crystal & space group & system & observed & method & remark & result \\
\hline
eulytine (bismuth orthosilicate) & - & substitutional Ni on the Bi site ($\mathrm{Ni_{Bi}}$), 1 in 8 & - & r2SCAN meta-GGA & doubtful: the run may have ended in a false, metastable or unconverged electronic or spin state & total spin moment per cell 3 μB \\
CsK$_{4}$H$_{5}$ & C2/m & - & - & HSE06 hybrid DFT & - & shortest interatomic distance d$_{min}$ 2.763 angstrom \\
BaMgPtGe2 & I-4m2 & (100) surface, 6.6 Å film & - & HSE03 & - & mean density of states in a window of roughly ±0.2 eV centred on E$_{F}$ 0.493 states/eV per atom \\
Ti$_{4}$Mo$_{3}$(001) & C2/m & 10.4 Å film & - & HSE06 hybrid DFT & doubtful: it includes the strain energy of another functional's geometry & specific surface energy 2.6 J/m^2 \\
Ta$_{2}$Mo$_{4}$RuIr & Pmmm & - & - & HSE06 hybrid DFT & - & calculated E$_{gap}$ 0.0 eV \\
RbSb & P2$_{1}$2$_{1}$2$_{1}$ & - & band gap 0.88 eV & sX-LDA & - & calculated minimum vertical band gap 0.709 eV \\
ScAgZnAl & F$\bar{4}$3m & - & - & DFT (PBEsol) & - & C44 62.28 GPa; ν (Hill average) 0.334; polycrystalline P-wave velocity 4.957 km s⁻¹; polycrystalline shear wave velocity 2.477 km s⁻¹; elastic Debye temperature θ$_{D}$ 324.5 K \\
kyanite (Al2SiO5) & P-1 & Hg substituting for Al (site 2 of 4), 1 in 8 & undoped Al2SiO5 (kyanite, P-1): band gap 9.4 eV (300 K, normal-incidence specular reflectance) & HSE06 hybrid DFT & - & calculated largest gap near E$_{F}$ 3.939 eV; calculated HOMO-LUMO energy gap ΔE$_{HL}$ 1.294 eV; total spin moment per cell 1 μB; highest spin moment of any atom 0.338 μB \\
Cu$_{4}$In$_{3}$AlO$_{8}$ & C2/m & neutral native O interstitial ($\mathrm{O_{i}}$), 32-atom cell, from the pure elements & - & MACE-MPA-0+D3(BJ) (machine-learned potential) & - & formation enthalpy -0.7 eV \\
Ti$_{3}$TaN & Pm$\bar{3}$m & neutral vacancy on the Ti sublattice ($\mathrm{V_{Ti}}$), 40-atom cell & - & r2SCAN meta-GGA & - & mean radial displacement of the defect's first coordination shell (positive outward) -0.006 angstrom; maximum atomic displacement in the host lattice 0.055 angstrom \\
MnCo$_{2}$Si & P4/mmm & substitutional Sb on the Si site ($\mathrm{Sb_{Si}}$), 1 in 8 & - & r2SCAN meta-GGA & - & unit-cell edge length a 3.929 angstrom; unit-cell parameter c 2.919 angstrom; average distance from the impurity site to the 14 nearest atoms 2.673 angstrom; ΔV/V (per-atom volumes) 2.846 % \\
Pt3SeS5 & Cm & - & - & mTASK & - & calculated minimum vertical band gap 1.429 eV \\
CrGa$_{2}$AlO$_{6}$ & R3 & neutral Al antisite on the Cr site ($\mathrm{Al_{Cr}}$), 40-atom cell & - & r2SCAN meta-GGA & - & total spin moment per cell 9 μB; highest spin moment of any atom 2.565 μB \\
CaYIr(110) & F$\bar{4}$3m & 11.9 Å film & - & optB86b-vdW & doubtful: it includes the strain energy of another functional's geometry & specific surface energy 1.1 J/m^2 \\
CaGeSeO6 & P312 & (11-20) surface, 7.3 Å film & - & DFT (PBEsol) & - & specific surface energy 1.1 J/m^2 \\
Nb$_{3}$W$_{2}$Mo$_{2}$(10$\bar{1}$1) & R$\bar{3}$m & 3.8 Å film & - & r2SCAN meta-GGA & - & mean density of states in a window of roughly ±0.2 eV centred on E$_{F}$ 1.145 states/eV per atom \\